DFT results

Calculations on Sc on Ga's site at the intrinsic stacking fault on (111) in GaP (F-43m) (charge 0, relative to its site in the bulk) with PBEsol on rescaled r2SCAN geometries (VASP) (remark: not checked against measurements) yield a site energy (0.4 Å from the fault's middle towards the cation face, in hexagonal stacking) of -0.106 eV and a site energy (2.8 Å from the fault's middle towards the anion face, in hexagonal stacking) of -0.054 eV.